[HISS] interstitial H near the interface of fully strained Si0.5Ge0.5 on Si(001), 0.0 Å into the Si from interface 1, bonded to 1 Ge + 1 Si at charge +1, bonded to 1 Si at charge -1 (remark: one site in one model; the same calculation in HSE06 missed its lab check): effective Hubbard correlation energy U of the defect at charge 0 = -0.45 eV
[rev-vdW-DF2] single substitutional B impurity in the surface plane of Mo(100) (remark: run without spin, though it may be magnetic): signed vertical distance of B above the clean slab's top atoms = -0.75 Å, B displacement from the ideal lattice site = 0.78 Å, shortest B–Mo distance = 2.28 Å, net charge on boron (Bader partitioning) = -0.82 e, greatest distance moved by a host atom = 0.24 Å
[optB88-vdW//r2SCAN+rVV10] H/Si(100)-(2×1) at one H per dimer atom, reaction Si-H* + HfCp(OMe)3 → Si-Hf(C5H5)(OMe)2* + MeOH (HfCp(OMe)3 = (cyclopentadienyl)trimethoxohafnium), 1.18 nm² surface unit cell (remark: not checked against measurements): adsorbed-product state energy with respect to the isolated reactants = 0.10 eV, ΔE_r for non-interacting reactants going to non-interacting products = 0.45 eV, reaction energy for desorption of the gaseous product = 0.35 eV
[HISS] oxygen vacancy near the a-SiO2/a-InGaZnO4 interface, at a depth of 0.7 Å in amorphous InGaZnO4 from interface 2, with 1 In, 1 Si and 1 Zn nearest neighbors (remark: one site in one model; shallow levels aren't counted; a lower structure may be missing): Fermi-level-independent charge state in the band gap of amorphous InGaZnO4 = 2 e